Simulation summary

rhombohedral NbZr4C5 (R-3m, no. 166), neutral vacancy on the zirconium sublattice (V_Zr) (site 1 of 2), 30-atom supercell, elemental reference states
functional: PBEsol
formation energy: 8.49 eV

trigonal Zr2Ge (P31m, no. 157), neutral vacancy on the zirconium sublattice (V_Zr) (11-fold site), Ge-rich environment, 27 atoms per supercell
functional: MS0
remark: doubtful: it includes the strain energy of another functional's geometry
formation energy: 2.42 eV

monoclinic Au6PtMg (C2/m, no. 12), neutral gold on the platinum site (Au_Pt), 32-atom supercell, elemental reference states
functional: GAM
formation energy: 0.16 eV

CsGaSe2 (C2), neutral Cs vacancy, 32-atom cell, from the pure elements
functional: LDA
remark: doubtful: it includes the strain energy of another functional's geometry
formation energy: 3.77 eV

tetragonal Pd2LuSi2 (I4/mmm, no. 139), neutral native palladium interstitial (Pd_i), 25-atom supercell, elemental reference states
functional: optB88-vdW
remark: doubtful: it includes the strain energy of another functional's geometry
formation energy: 1.68 eV

KNaHg2Br6 (R-3), neutral Na vacancy, 40-atom cell, from the pure elements
functional: SG4
formation energy: 4.01 eV

trigonal NbTaMgBa3O9 (P3m1, no. 156), neutral vacancy on the barium sublattice (V_Ba) (site 1 of 3), 30-atom supercell, elemental reference states
functional: r2SCAN
formation energy: 10.01 eV

double perovskite CaHe2ZrF6, neutral vacancy on the helium sublattice (V_He), 40-atom supercell, elemental reference states
functional: r2SCAN
formation energy: 0.01 eV

MgCu3Zn9 (P-1), neutral Cu vacancy (next to 10 Zn), 26-atom cell, from the pure elements
functional: HSE06
remark: doubtful: it includes the strain energy of another functional's geometry
formation energy: 0.45 eV

In6TeS2Se3 (Cm), neutral In vacancy (site 2 of 6), 36-atom cell, from the pure elements
functional: vdW-DF3-opt1
remark: doubtful: it includes the strain energy of another functional's geometry
formation energy: 2.38 eV

cubic Rh3CaO4 (Pm-3n, no. 223), neutral vacancy on the oxygen sublattice (V_O), 32-atom supercell, elemental reference states
functional: MACE-MPA-0 (machine-learned potential)
formation energy: 3.44 eV

ZrTiAs2Te2 (Imm2), neutral Ti vacancy, 30-atom cell, from the pure elements
functional: PET-OMat-S (machine-learned potential)
formation energy: 3.71 eV

scheelite-type LuPO4, neutral vacancy on the oxygen sublattice (V_O), 24-atom supercell, elemental reference states
functional: SOGGA11
remark: doubtful: it includes the strain energy of another functional's geometry
formation energy: 4.03 eV

monoclinic Zn7HgSeTe7 (Pm, no. 6), neutral mercury on the zinc site (Hg_Zn) (site 2 of 7), 32-atom supercell, elemental reference states
functional: r2SCAN
formation energy: 0.91 eV

trigonal Al5GaP2As4 (P3m1, no. 156), neutral gallium on the aluminum site (Ga_Al) (site 4 of 5), 48-atom supercell, elemental reference states
functional: LDA
remark: doubtful: it includes the strain energy of another functional's geometry
formation energy: 0.43 eV

In3GaTeSe3 (Pmn21), neutral Ga interstitial, 32-atom cell, from the pure elements
functional: HSE06+D3(BJ)
remark: doubtful: it includes the strain energy of another functional's geometry
formation energy: 1.29 eV

monoclinic Sn2BaO3 (C2, no. 5), neutral native tin interstitial (Sn_i), 36-atom supercell, elemental reference states
functional: HSE06
remark: doubtful: it includes the strain energy of another functional's geometry
formation energy: 3.08 eV

monoclinic Sn2Ti5 (C2/m, no. 12), neutral vacancy on the titanium sublattice (V_Ti) (site 3 of 3), Sn-rich environment, 28 atoms per supercell
functional: HSE06
remark: doubtful: it includes the strain energy of another functional's geometry
formation energy: 1.65 eV

orthorhombic Mo3WS4Te4 (Pmm2, no. 25), neutral molybdenum on the tellurium site (Mo_Te) (next to 3 Mo), 24-atom supercell, elemental reference states
functional: SCAN+rVV10
remark: doubtful: it includes the strain energy of another functional's geometry
formation energy: 4.52 eV

rhombohedral Tl13Na3K8 (R-3m, no. 166), neutral vacancy on the thallium sublattice (V_Tl) (next to 5 K, 1 Na and 6 Tl), 24-atom supercell, elemental reference states
functional: r²SCAN+SOC
remark: doubtful: it includes the strain energy of another functional's geometry
formation energy: 1.05 eV

tetragonal Pt6Mg2B (P4/mmm, no. 123), neutral native platinum interstitial (Pt_i), 36-atom supercell, elemental reference states
functional: PET-OMat-S (machine-learned potential)
formation energy: 2.23 eV

tetragonal NiVLaP2 (I-4m2, no. 119), neutral nickel on the vanadium site (Ni_V), 25-atom supercell, elemental reference states
functional: PBEsol
formation energy: -0.33 eV

trigonal Pb2MgSSe2 (P3m1, no. 156), neutral vacancy on the magnesium sublattice (V_Mg), 24-atom supercell, elemental reference states
functional: LDA
formation energy: 3.36 eV

monoclinic Ni3PdCo2Fe6 (P2/m, no. 10), neutral nickel on the iron site (Ni_Fe) (next to 2 Co, 4 Fe, 5 Ni and 1 Pd), 24-atom supercell, elemental reference states
functional: HSE06
remark: doubtful: it includes the strain energy of another functional's geometry
formation energy: -0.27 eV

rhombohedral Al2Ga3ScN6 (R3, no. 146), neutral native gallium interstitial (Ga_i), 48-atom supercell, elemental reference states
functional: HSE06
remark: doubtful: it includes the strain energy of another functional's geometry
formation energy: 7.82 eV

RuSn (Pm-3m), neutral Sn vacancy, 32-atom cell, Sn-rich
functional: r2SCAN
remark: doubtful
formation energy: 1.20 eV

rhombohedral Cu2NiIrSc4 (R-3m, no. 166), neutral vacancy on the iridium sublattice (V_Ir), 32-atom supercell, elemental reference states
functional: r2SCAN
formation energy: 2.99 eV

tetragonal In3PAsSb (P-4m2, no. 115), neutral native phosphorus interstitial (P_i), 24-atom supercell, elemental reference states
functional: r²SCAN+rVV10
formation energy: 2.21 eV

rhombohedral ZrBi3Ag3S8 (R-3m, no. 166), neutral silver on the bismuth site (Ag_Bi), 30-atom supercell, elemental reference states
functional: HSE06
remark: doubtful: it includes the strain energy of another functional's geometry
formation energy: 1.86 eV

InGaSe2 (P3m1), neutral Se vacancy (site 4 of 4), 32-atom cell, from the pure elements
functional: rev-vdW-DF2
formation energy: 2.74 eV

hexagonal MoNbS2Se2 (P-6m2, no. 187), neutral vacancy on the molybdenum sublattice (V_Mo), 24-atom supercell, elemental reference states
functional: vdW-DF-C09
remark: doubtful: it includes the strain energy of another functional's geometry
formation energy: 4.94 eV

orthorhombic GaSI (Pmn21, no. 31), neutral vacancy on the iodine sublattice (V_I), 36-atom supercell, elemental reference states
functional: MACE-MPA-0+D3(BJ) (machine-learned potential)
formation energy: 1.59 eV